Simulation summary

According to SevenNet-0 (machine-learned potential), Ni4Sn3Sb [Cm] has a bulk elastic modulus of 113 GPa.
According to r2SCAN, KTlHg2Sb2 [P-3m1] has a bulk elastic modulus of 24 GPa.
At the PET-MAD-S 1.6 (machine-learned potential) level, Cd2Zn4SSe5 [Cm] shows a bulk elastic modulus of 58 GPa.
According to PET-OMat-S (machine-learned potential), TaCo [R-3m] (remark: doubtful: the cell is unstable against strain in DFT) has a bulk elastic modulus of 178 GPa.
According to MACE-MPA-0 (machine-learned potential), Zr6CSb [R-3] has a bulk elastic modulus of 107 GPa.
At the PBEsol level, Ca2Ta2O7 [Fd-3m] shows a bulk elastic modulus of 156 GPa.
At the PET-OMat-S (machine-learned potential) level, CoFe7 [Fm-3m] shows a bulk elastic modulus of 62 GPa.
At the SevenNet-0 (machine-learned potential) level, Hf3Ta2C3N2 [I4/mmm] shows a bulk elastic modulus of 282 GPa.
At the PET-OMAD-S (machine-learned potential) level, Ba2CdAs2 [Ibam] shows a bulk elastic modulus of 39 GPa.
According to PBEsol, Mg3PbH2 [Cmcm] has a bulk elastic modulus of 47 GPa.
At the PET-OMat-S (machine-learned potential) level, V5Cr3 [P4/mmm] shows a bulk elastic modulus of 197 GPa.
According to PBEsol, MgVSe2 [C2/m] has a bulk elastic modulus of 77 GPa.
At the r2SCAN level, Ta4OsFe3 [P4/mmm] shows a bulk elastic modulus of 233 GPa.
According to PET-OMAD-S+D3(BJ) (machine-learned potential), Y2S2Se [Immm] (in the Bi2S2Se lattice) has a bulk elastic modulus of 38 GPa.
At the PBEsol level, PdAuSn2 [P-3m1] (pressure: 2 GPa) shows a bulk elastic modulus of 118 GPa.
At the r2SCAN level, MnScSb2 [P-3m1] shows a bulk elastic modulus of 63 GPa.
According to PBEsol, WPd4 [I4/m] has a bulk elastic modulus of 245 GPa.
According to PBEsol, LiMgCoPb [F-43m] (in the LiMgPtPb lattice) has a bulk elastic modulus of 36 GPa.
At the MACE-MPA-0 (machine-learned potential) level, HfTi2Ga4 [Immm] shows a bulk elastic modulus of 123 GPa.
According to PET-MAD-S 1.6 (machine-learned potential), Y2ZnIn [P4/mmm] has a bulk elastic modulus of 58 GPa.
According to r2SCAN, Ba4As2S [Fd-3m] has a bulk elastic modulus of 28 GPa.
According to PET-OMAD-S (machine-learned potential), YZnPb [P63/mmc] has a bulk elastic modulus of 60 GPa.
According to PBEsol, V5C4N [R-3m] has a bulk elastic modulus of 330 GPa.
According to PBEsol, SnAu [R-3m] has a bulk elastic modulus of 71 GPa.